DFT results

Y3NiAl3 (P-1), Cu substituting for Ni, 1 in 4 | HSE06 hybrid DFT | N(E) within ~0.4 eV of EF 0.619 states/eV per atom
LiScC2O6 (R-3), Ge substituting for C, 1 in 8 | MACE-MPA-0 (machine-learned potential) | substitution energy E_sub 1.1 eV
monoclinic Se10 Sn4 Ti1 (C2/m, monoclinic) | HSE06+D3 | length of lattice vector a 23.20 Å | b 3.761 Å | unit-cell parameter c 9.160 Å | mass density 5.608 g/cm³ | mean nearest-neighbour (NN) spacing 2.651 Å | β (conventional cell) 103.5 °
orthorhombic Ba1 F6 Mg1 Pb1 (Cmcm, orthorhombic) | DFT (PBEsol) | mean atomic volume 14 A^3/atom
hexagonal Ga3 Mg3 Pd2 Pt1 (10-10) surface (P-62m, hexagonal), 18.0 Å film | DFT (PBEsol) | work function 4.1 eV
monoclinic Hf2 Ir3 Sc2 (C2/m, monoclinic) | PET-MAD-S 1.6 (machine-learned potential) | mean atomic volume 19 A^3/atom
CaTlI3 (P21/m), sheet, 3 layers | HSE06 hybrid DFT | electron band mass 0.87 mₑ
L21 ZrPd2In (110) surface, 9.2 Å film | HSE06 hybrid DFT | work function 3.9 eV
RuZnO4 (P2/c), (001) surface, 5.0 Å film | optPBE-vdW | work function 5.8 eV
monoclinic O8 Sn3 Sr2 (C2/m, monoclinic) | N12 | mean atomic volume 15 A^3/atom
monoclinic Rb2 Te5 (001) surface (C2/m, monoclinic), 5.1 Å film | r²SCAN+rVV10 | surface formation energy 0.2 J m-2
Mg6LaIn2 (P4/mmm), neutral La vacancy, 36-atom cell | r2SCAN meta-GGA | mean outward relaxation of the nearest neighbours around the defect 0.002 Å | largest atomic shift in the host crystal 0.025 Å
cubic Fe1 Ir1 Ru1 Si1 (F-43m, cubic) | PBEsol+DMFT | largest paramagnetic-state d-shell local moment at long times 2.783 μB | largest unscreened (instantaneous) d-shell local moment 2.939 μB
hexagonal Bi2 Pd1 Sn3 Sr3 (10-10) surface (P-62m, hexagonal), 7.1 Å film | r2SCAN meta-GGA | mean nearest-neighbour (NN) spacing 3.020 Å | slab thickness d between the centres of the outermost atoms 5.333 Å | minimum atomic pair distance r_min 2.929 Å
tetragonal Al1 Co2 U2 (P4/mbm, tetragonal), Mn-on-Co substitution (Mn_Co), 1 in 12 | PET-OMat-S (machine-learned potential) | substitution energy E_sub 0.4 eV
monoclinic Ba1 Nb2 O8 Sn1 (100) surface (C2/m, monoclinic), 13.5 Å film | HSE06 hybrid DFT | calculated Eg 2.9 eV